Simulation summary

- FeCoAl2 in P4/mmm: DFT (PBEsol) DOS near E_F (about ±0.4 eV) 0.774 states/eV per atom, electron spin polarization in an energy window around E_F -34.56 %, largest single-site spin moment (m_max) 0.524 μB
- Ba4Ag2Ga in R-3m, Pt_Ag, 1 out of 8: HSE06 hybrid DFT DOS near E_F (about ±0.4 eV) 0.665 states/eV per atom